Calculated properties

reaction Al(C2H5)(Cp)* → Al(C2H5)* + (Cp)* on Al-terminated Al3Ti(110) / harmonic transition-state theory on optB88-vdW//rev-vdW-DF2 (remark: the same calculation in rev-vdW-DF2 missed its lab check on barriers; the saddle has no imaginary mode on a rigid slab) / log10(k_f/s⁻¹) at 200 °C: 10.6 / log10(k_f/s⁻¹) at 300 °C: 10.9 / log10(k_f/s⁻¹) at 400 °C: 11.1 / log10 k_b (s⁻¹ per site, unit coverages) at 300 °C: 9.2
elementary step NCCN* → 2CN* on the Ir(111) surface / harmonic transition-state theory on optB88-vdW//rev-vdW-DF2 (remark: the same calculation in rev-vdW-DF2 missed its lab check on barriers) / log10(k_f/s⁻¹) at 200 °C: 4.2 / log10(k_f/s⁻¹) at 300 °C: 5.7 / log10(k_f/s⁻¹) at 400 °C: 6.8 / log10 k_b (s⁻¹ per site, unit coverages) at 300 °C: 0.7
CH2CH2OH(ads) → CH2CHOH(ads) + H(ads) on the Ru(0001) surface / harmonic transition-state theory on optB88-vdW//rev-vdW-DF2 (remark: the same calculation in rev-vdW-DF2 missed its lab check on barriers) / log10(k_f/s⁻¹) at 200 °C: 8.3 / log10(k_f/s⁻¹) at 300 °C: 9.1 / log10(k_f/s⁻¹) at 400 °C: 9.7 / log10 k_b (s⁻¹ per site, unit coverages) at 300 °C: 5.7
NH3* + Cl* -> NH2* + HCl* on Mo (110) / harmonic transition-state theory on RPBE//rev-vdW-DF2 (remark: probably too high; only an estimate, as no saddle converged) / base-10 logarithm of the per-site forward rate constant in s⁻¹ at 200 °C and unit coverages: -4.8 / base-10 logarithm of the per-site forward rate constant in s⁻¹ at 300 °C and unit coverages: -1.6 / base-10 logarithm of the per-site forward rate constant in s⁻¹ at 400 °C and unit coverages: 0.7 / log10 k_b (s⁻¹ per site, unit coverages) at 300 °C: 10.7
loss of one H atom from adsorbed SiH3Cl to the surface, forming SiH2Cl* and H*, on Si-terminated NbSi2(10-12) / harmonic transition-state theory on rev-vdW-DF2 (remark: this method missed its lab check on barriers) / log10(k_f/s⁻¹) at 200 °C: 13.0 / log10(k_f/s⁻¹) at 300 °C: 13.1 / log10(k_f/s⁻¹) at 400 °C: 13.1 / log10 k_b (s⁻¹ per site, unit coverages) at 300 °C: 8.9 / common logarithm of the reaction probability per molecule striking the surface from the gas at 300 °C: 0.0
reaction HMe-amd* → Me-amd* + H* on Al/Ir-terminated IrAl(110), HMe-amd: N,N'-dimethylacetamidine, Me-amd: N,N'-dimethylacetamidinate / harmonic transition-state theory on r2SCAN+rVV10//rev-vdW-DF2 (remark: the same calculation in rev-vdW-DF2 missed its lab check on barriers) / log10(k_f/s⁻¹) at 200 °C: 11.5 / log10(k_f/s⁻¹) at 300 °C: 12.1 / log10(k_f/s⁻¹) at 400 °C: 12.5 / log10 k_b (s⁻¹ per site, unit coverages) at 300 °C: 3.9 / common logarithm of the reaction probability per molecule striking the surface from the gas at 300 °C: 0.0
elementary step CH3N(CH3)CH2CHCH2* → N(CH3)2* + CH2CHCH2* on θ-CuAl2(001) with Al termination / harmonic transition-state theory on rev-vdW-DF2 (remark: this method missed its lab check on barriers) / log10(k_f/s⁻¹) at 200 °C: 4.9 / log10(k_f/s⁻¹) at 300 °C: 6.5 / log10(k_f/s⁻¹) at 400 °C: 7.6 / log10 k_b (s⁻¹ per site, unit coverages) at 300 °C: 0.1 / common logarithm of the reaction probability per molecule striking the surface from the gas at 300 °C: 0.0
reaction RhCp(CO)2* + O* → Rh(cyclo[CCHCHCHCH])(CO)2* + OH* on Rh(111) precovered with 10.2 O per nm², surface cell area 1.57 nm² / harmonic transition-state theory on rev-vdW-DF2 (remark: this method missed its lab check on clean surfaces' barriers; may be too fast, as any rise to the separated fragments isn't counted) / base-10 logarithm of the per-site forward rate constant in s⁻¹ at 200 °C and unit coverages: -6.3 / base-10 logarithm of the per-site forward rate constant in s⁻¹ at 300 °C and unit coverages: -2.9 / base-10 logarithm of the per-site forward rate constant in s⁻¹ at 400 °C and unit coverages: -0.5
splitting of surface-bound HF into adsorbed fluorine and hydrogen atoms on Al/Co-terminated CoAl(110) / harmonic transition-state theory on r2SCAN+rVV10//rev-vdW-DF2 (remark: the same calculation in rev-vdW-DF2 missed its lab check on barriers; the slab's lower magnetic state isn't used) / log10(k_f/s⁻¹) at 200 °C: 11.5 / log10(k_f/s⁻¹) at 300 °C: 11.5 / log10(k_f/s⁻¹) at 400 °C: 11.5 / log10 k_b (s⁻¹ per site, unit coverages) at 300 °C: -1.9 / common logarithm of the reaction probability per molecule striking the surface from the gas at 300 °C: -0.4
Ta(CH3)2(ads) → Ta(CH3)(ads) + CH3(ads) on ε-TaN(10-11) (N termination) / harmonic transition-state theory on optB88-vdW//rev-vdW-DF2 (remark: the same calculation in rev-vdW-DF2 missed its lab check on barriers) / log10(k_f/s⁻¹) at 200 °C: 6.6 / log10(k_f/s⁻¹) at 300 °C: 7.8 / log10(k_f/s⁻¹) at 400 °C: 8.7 / log10 k_b (s⁻¹ per site, unit coverages) at 300 °C: 7.0
cleavage of bromine from surface-bound SiBr3, with SiBr2 and Br both staying adsorbed, on tetragonal MoSi2(112) terminated by silicon / harmonic transition-state theory on optB88-vdW//rev-vdW-DF2 (remark: the same calculation in rev-vdW-DF2 missed its lab check on barriers; the saddle has no imaginary mode on a rigid slab; the saddle is mainly another motion than the bond's breaking) / log10(k_f/s⁻¹) at 200 °C: 9.8 / log10(k_f/s⁻¹) at 300 °C: 10.2 / log10(k_f/s⁻¹) at 400 °C: 10.5 / log10 k_b (s⁻¹ per site, unit coverages) at 300 °C: 6.9
the reaction AlH(Me-amd)* → Al(Me-amd)* + H* on Al/Rh-terminated RhAl(110), Me-amd: N,N'-dimethylacetamidinate / harmonic transition-state theory on RPBE//rev-vdW-DF2 / log10(k_f/s⁻¹) at 200 °C: 12.9 / log10(k_f/s⁻¹) at 300 °C: 12.9 / log10(k_f/s⁻¹) at 400 °C: 13.0 / log10 k_b (s⁻¹ per site, unit coverages) at 300 °C: 12.6
*MoO2(NH2)Cl + *H → *MoO2(NH2) + *HCl over Mo/N-terminated β-phase Mo2N(001) / harmonic transition-state theory on RPBE//rev-vdW-DF2 (remark: probably too high; only an estimate, as no saddle converged) / base-10 logarithm of the per-site forward rate constant in s⁻¹ at 200 °C and unit coverages: -9.4 / base-10 logarithm of the per-site forward rate constant in s⁻¹ at 300 °C and unit coverages: -5.1 / base-10 logarithm of the per-site forward rate constant in s⁻¹ at 400 °C and unit coverages: -2.1 / log10 k_b (s⁻¹ per site, unit coverages) at 300 °C: 13.0
reaction cyclo[CH2CH2CH2CHCH]* → cyclo[CH2CH2CHCHCH]* + H* on Si-terminated C49-TiSi2(021) (axes a < c < b) / harmonic transition-state theory on optB88-vdW//rev-vdW-DF2 (remark: the same calculation in rev-vdW-DF2 missed its lab check on barriers) / log10(k_f/s⁻¹) at 200 °C: 1.5 / log10(k_f/s⁻¹) at 300 °C: 3.6 / log10(k_f/s⁻¹) at 400 °C: 5.1 / log10 k_b (s⁻¹ per site, unit coverages) at 300 °C: 5.4 / common logarithm of the reaction probability per molecule striking the surface from the gas at 300 °C: -4.0
bond-breaking step that turns adsorbed SiClI3 into adsorbed SiClI2 plus iodine adatom on Ni/Si-terminated NiSi(111) / harmonic transition-state theory on RPBE//rev-vdW-DF2 (remark: the saddle is mainly another motion than the bond's breaking; the reactant is unbound in this method, so this means little) / log10(k_f/s⁻¹) at 200 °C: 10.3 / log10(k_f/s⁻¹) at 300 °C: 10.8 / log10(k_f/s⁻¹) at 400 °C: 11.2
CH3C(O)CHC(O)CH2O(ads) → CH3C(O)CHC(CH2)O(ads) + O(ads) on the Cu(111) surface / harmonic transition-state theory on optB88-vdW//rev-vdW-DF2 (remark: the same calculation in rev-vdW-DF2 missed its lab check on barriers) / log10(k_f/s⁻¹) at 200 °C: 3.4 / log10(k_f/s⁻¹) at 300 °C: 5.1 / log10(k_f/s⁻¹) at 400 °C: 6.2 / log10 k_b (s⁻¹ per site, unit coverages) at 300 °C: 6.5